## hexagonal Pd5Ba (P6/mmm, no. 191)
PET-OMAD-S (machine-learned potential) results
remark: without LO-TO splitting
highest zone-center phonon: 234 cm-1

## trigonal Zn2MgSrGe2 (P-3m1, no. 164), (0001) biaxial strain, ε_∥ = -2.4%, ε_⊥ = 0
DFT (r2SCAN) results
mean distance to the nearest neighbour: 2.626 Å
shortest distance from Zn to its first shell of neighbours: 2.430 Å
longest distance from Zn to its first shell of neighbours: 2.430 Å

## cubic W5V3 (Im-3m, no. 229), +1.5% (110) biaxial strain
DFT-PBEsol results
density of states within about 0.2 eV of the Fermi level: 0.562 states/eV per atom
energy relative to the unstrained cell: 8.547 meV/atom
mean in-plane stress, positive in tension: 6.001 GPa

## NiAl (P3m1)
DFT (r2SCAN) results
resistivity times mean free path, ρλ (along c): 15.74 10⁻¹⁶ Ω m²

## triclinic LuYBa2O5 (P1, no. 1)
r2SCAN+D3(BJ)-ATM results
electron effective mass: 0.55 m_e

## tetragonal NiRh2LaB (P4/mmm, no. 123)
hybrid DFT (HSE06) results
formation energy: -0.8 eV/atom

## rock-salt MgTe
DFT-PBEsol results
mean lattice thermal conductivity at 300 K: 5.643 W/(m K)
mean lattice thermal conductivity at 300 K with a single isotope of each element: 5.763 W/(m K)

## MgZn3S2SeTe (Pm)
PET-OMat-S (machine-learned potential) results
volume: 24 Å³/atom

## Zn2GeSiN4 (I-42m), -3% uniaxial strain along [001]
evGW0@r2SCAN results
calculated smallest direct gap: 3.620 eV

## cubic InCuLaSr (F-43m, no. 216)
LDA+SOC results
density of states within about 0.2 eV of the Fermi level: 0.781 states/eV per atom
mean Fermi velocity: 3.861 10⁵ m/s

## orthorhombic La3As2O (Immm, no. 71)
DFT (r2SCAN) results
volume: 25 Å³/atom

## monoclinic PbCdSr2S4 (P2/m, no. 10)
DFT (r2SCAN) results
hole mass (harmonic mean over directions): 0.584 m_e